DFT results

Within LDA, RbHg2AsSe (space group No. 119) is found to have a cell volume per atom of 32.3 Å³ per atom.

Within PBEsol, ordered HfSn0.5Si0.5O4 (space group No. 65) (remark: doubtful: it includes the strain energy of another functional's geometry) is found to have a total-energy difference E − E(ordered Cmm2) of -16.41 meV atom⁻¹.